First-principles data

rev-vdW-DF2 gives SiF adsorbed on Rh(111) a Bader net charge Q_ads of 0.81 e, an adsorption-induced work function shift Δφ for a surface area of 1.01 nm² per adsorbate of 0.18 eV and an upper end of the adsorbate's harmonic vibrational spectrum of 886 1/cm.

rev-vdW-DF2 gives adsorbed AlBr2 on Mo(110) (remark: some starts fell apart, so it may be short-lived) a Bader net charge Q_ads of 0.04 e, an adsorption-induced work function shift Δφ for a surface area of 1.12 nm² per adsorbate of 0.05 eV and an upper end of the adsorbate's harmonic vibrational spectrum of 354 1/cm.

r²SCAN+rVV10 gives W(NtBu)2(NMe2)2 adsorbed on Si0.5Ge0.5(100)-(2×1), with one H on each dimer atom (coverage 0.41 per nm², intact) (remark: one random arrangement of the alloy) a sum of the net atomic Bader charges over the adsorbate of -0.02 e and an E_vac(after adsorption) − E_vac(before adsorption) of -0.05 eV.

r²SCAN+rVV10 gives MgCp2 adsorbed on amorphous SiO2 with 4.1 Si-CH3 per nm² (molecular adsorption, coverage 0.69 nm⁻²) (remark: one small patch, and a learned potential made the glass) a sum of the net atomic Bader charges over the adsorbate of 0.02 e and an E_vac(after adsorption) − E_vac(before adsorption) of 0.16 eV.

rev-vdW-DF2 gives cyclo-CCH2CH2CHCCH2CH2CH adsorbed on Ir(111) a Bader net charge Q_ads of -0.35 e, an adsorption-induced work function shift Δφ for a surface area of 1.03 nm² per adsorbate of -1.26 eV and an upper end of the adsorbate's harmonic vibrational spectrum of 2965 1/cm.

rev-vdW-DF2 predicts that atomic Ir adsorbed on Al/Ir-terminated IrAl(110) has a Bader net charge Q_ads of -1.11 e, an adsorption-induced work function shift Δφ for a surface area of 1.02 nm² per adsorbate of -0.16 eV and an upper end of the adsorbate's harmonic vibrational spectrum of 146 1/cm.

rev-vdW-DF2 predicts that HCHO on Si-precovered (16.1 nm⁻²), Si-terminated CoSi2(111) (periodic surface cell of 1.12 square nanometres) has a Bader net charge Q_ads of -1.31 e, a change in surface work function after adsorption of -0.30 eV and an upper end of the adsorbate's harmonic vibrational spectrum of 2981 1/cm.

r²SCAN+rVV10 gives ZrCl4 adsorbed on the clean Ru(0001) surface (molecular adsorption, coverage 0.99 nm⁻²) a sum of the net atomic Bader charges over the adsorbate of -0.58 e and a Φ(with adsorbate) − Φ(without adsorbate) of -0.48 eV.